CdMgO4Zn2 (space group I-4m2)
functional: GGA-PBEsol
formation energy: -1.57 eV per atom

CdKRbSi (space group Amm2)
functional: PBEsol+D3
formation energy: 0.00 eV per atom

B4Fe3 (space group Immm)
functional: GAM
remark: doubtful: it includes the strain energy of another functional's geometry
formation energy: -0.31 eV per atom

AlAu (space group Pnma)
functional: GGA-PBEsol
formation energy: -0.43 eV per atom
experiment: AlAu (phase not stated): formation enthalpy = -18.5 kcal/mol (298 K)

BaCaSn (space group Pnma)
functional: HSE
formation energy: -0.77 eV per atom

GaMgRu (space group Amm2)
functional: LDA
remark: doubtful: it includes the strain energy of another functional's geometry
formation energy: -0.24 eV per atom

Ag4Ga4TeSSe6 (space group P1)
functional: GGA-PBEsol
formation energy: -0.30 eV per atom

In5GaP4As2 (space group Cm)
functional: LAK
remark: doubtful: it includes the strain energy of another functional's geometry
formation energy: -0.46 eV per atom

AsCaMg2P (space group Cmmm)
functional: GAM
formation energy: -0.20 eV per atom

LiNb3O8 (lithium triniobate) (space group P21/c)
functional: SevenNet-0+D3(BJ) (machine-learned potential)
formation energy: -2.57 eV per atom

C2Cr2MnReSc4Si4 (space group P1)
functional: GGA-PBEsol
formation energy: -0.63 eV per atom

Cd3SSe2 (space group Cc)
functional: BLYP
remark: doubtful: it includes the strain energy of another functional's geometry
formation energy: -0.70 eV per atom

AuGeLa2 (space group Fm-3m)
functional: optPBE-vdW
remark: doubtful: it includes the strain energy of another functional's geometry
formation energy: -0.80 eV per atom

Mo4NbRu2Ti (space group R-3m)
functional: PET-MAD-S 1.6 (machine-learned potential)
formation energy: 0.02 eV per atom

In3Pt5 (space group Pbam)
functional: LDA
remark: doubtful: it includes the strain energy of another functional's geometry
formation energy: -0.42 eV per atom

AgAl2Ni (space group P4/mmm)
functional: GGA-PBEsol
formation energy: -0.38 eV per atom

Ni2V2O7 (space group C2/m)
functional: r²SCAN
formation energy: -2.03 eV per atom

CoGeTa (space group P-43m)
functional: r²SCAN
formation energy: -0.07 eV per atom

TiNiAl2 (space group Cmcm)
functional: HSE
remark: doubtful: it includes the strain energy of another functional's geometry
formation energy: -0.56 eV per atom

ZnSnPSb (space group Cc)
functional: HSE
formation energy: -0.17 eV per atom

AlGaSi2O6 (space group P31m)
functional: HSE
formation energy: -2.58 eV per atom

HfZrBi (space group Pnma)
functional: BLYP
remark: doubtful: it includes the strain energy of another functional's geometry
formation energy: -0.05 eV per atom

As2Mo2P (space group Cm)
functional: HSE
formation energy: -0.41 eV per atom

Ti4Rh8NiPd3 (space group I4/mmm)
functional: PET-OMat-S (machine-learned potential)
formation energy: -0.59 eV per atom